Simulation summary

Task: estimate the B2GP-PLYP-D3(BJ)//ωB97X-D3(BJ) result for the gas-phase dissociation WEtF5 → WF5 + C2H5 (remark: not checked against measurements).
Answer: bond dissociation energy (BDE) at 0 K 1.98 eV

Task: estimate the rev-vdW-DF2 result for CH3CH2CH2CH adsorbed on the (100) facet of RuAl with Al as the terminating layer (remark: this method missed its lab check).
Answer: E_form using CH4 gas and H2 gas as references 2.88 eV